At the GGA-PBEsol level, L12 PtNi3 (space group Pm-3m) ((111) in-plane biaxial strain of -1%) (remark: doubtful) shows a net spin moment of 0.58 Bohr magnetons per atom. Experiment gives unstrained PtNi3 (Cu3Au type, Pm-3m) a saturation moment per atom of 0.415 μB (0 K, ordered state). At the TM level, Ta5VPt2 (space group P-4m2) (↑↓↑↓ spin stacking of (110) planes) shows a net spin moment of 0.00 Bohr magnetons per atom.